DFT results

Within r2SCAN, the InGaAs2(110)/Y3Si5 interface is found to have an interface energy of -0.0504 J/m^2.
the germanium(110)/Lu3Si5 interface was studied in r2SCAN, where its interface energy equals 0.0947 J/m^2.
Within r2SCAN, the indium arsenide (110)/cobalt disilicide interface is found to have an interface energy of 1.41 J/m^2.
the AlGaSb2(110)/barium interface was studied in r2SCAN, where its interface energy equals -1.98 J/m^2.
the germanium(110)/dinickel silicide interface was studied in r2SCAN, where its interface energy equals 1.16 J/m^2.
Pd2Si on AlP(001) was studied in r2SCAN, where its interface energy equals 0.973 J/m^2.
the gallium arsenide (001)/Lu3Si5 interface was studied in r2SCAN, where its interface energy equals 0.218 J/m^2.
the aluminum phosphide (001)/thallium interface was studied in r2SCAN, where its interface energy equals 1.09 J/m^2.
the aluminum antimonide (110)/calcium interface was studied in r2SCAN, where its interface energy equals -1.90 J/m^2.
Within r2SCAN, the silicon(111)/palladium interface is found to have an interface energy of -4.49 J/m^2.
the silicon(110)/lanthanum monosilicide interface was studied in r2SCAN, where its interface energy equals 0.534 J/m^2.
the indium phosphide (001)/hafnium interface was studied in r2SCAN, where its interface energy equals -1.25 J/m^2.
the aluminum antimonide (110)/thallium interface was studied in r2SCAN, where its interface energy equals 0.580 J/m^2.
the cadmium telluride (110)/zirconium diboride interface was studied in r2SCAN, where its interface energy equals 1.77 J/m^2.
the boron arsenide (001)/tungsten disilicide interface was studied in r2SCAN, where its interface energy equals 1.45 J/m^2.
the InAlAs2(001)/zirconium interface was studied in r2SCAN, where its interface energy equals -1.14 J/m^2.
the InGaP2(001)/indium interface was studied in r2SCAN, where its interface energy equals 0.420 J/m^2.
Within r2SCAN, the beryllium telluride (110)/platinum silicide interface is found to have an interface energy of 1.09 J/m^2.
Within r2SCAN, the silicon(001)/yttrium arsenide interface is found to have an interface energy of 1.23 J/m^2.
Within r2SCAN, Mo on CdS(000-1) is found to have an interface energy of 0.852 J/m^2.
Within r2SCAN, the silicon(110)/lutetium interface is found to have an interface energy of -1.47 J/m^2.